First-principles data

We ran HSE06 on r2SCAN geometries on an O atom (bonded to 3 In and 1 Zn; 2.78 Å from the defect) at an O vacancy holding one H (charge -1; as H on metal; the missing O was bonded to 2 In and 2 Zn; nearest metals Zn at 2.1 Å, In at 2.2 Å, In at 2.3 Å, Zn at 2.3 Å and Ga at 3.4 Å) in low-density non-crystalline InGaZnO<sub>4</sub> (mass density 5.24 g/cm³) (remark: such values missed their lab check; a learned potential made the glass; it may ionize in a larger cell; metals trap two of the electrons, and in HSE06 such forms are almost never as stable as charge +1) and found that its oxygen-17 quadrupolar coupling C_Q is 2.83 MHz.